compound & space group & functional & density of states within about 0.4 eV of the Fermi level [states/eV per atom] \\
\hline
AlAs2Ga2N & P3m1, no. 156 & vdW-DF2 & 0.120 \\